h-BN, complex of Mg on the B site and a N antisite on the B site, at the measured lattice, charge 0, spin 1/2, about C1 symmetry, nucleus: N with 1 N at 1.41 Å and 2 B at 1.46 to 1.54 Å, 1.41 Å from the atom with the most spin / r2SCAN on HSE06 geometries / quadrupolar coupling constant C$_{Q}$ for nitrogen-14 5.57 MHz / site spin magnetisation (Voronoi-cell integration) 0.065 electrons
wurtzite AlN [P63mc], B on Al's site next to interstitial N, charge +2, spin 1/2, about Cs symmetry, nucleus: N with 1 B at 1.47 Å and 3 Al at 1.91 to 2.05 Å, 2.38 Å from the atom with the most spin, mean of 2 alike / r2SCAN on HSE06 geometries / quadrupolar coupling constant C$_{Q}$ for nitrogen-14 -1.47 MHz / site spin magnetisation (Voronoi-cell integration) 0.032 electrons